Q: What does r2SCAN+U give for SrLaMnO4 (Cmcm, No. 63)?
A: The magnetic moment is 0.6 μB per atom.

Task: estimate the r²SCAN result for SrCa2Al2 (C2/m).
Answer: magnetic moment 0.0 μB per atom

Task: estimate the r2SCAN+rVV10 result for BaCaZn (Cmcm).
Answer: magnetic moment 0.0 μB per atom

Task: estimate the r²SCAN result for Sr2CaAg (P4mm, No. 99).
Answer: magnetic moment 0.0 μB per atom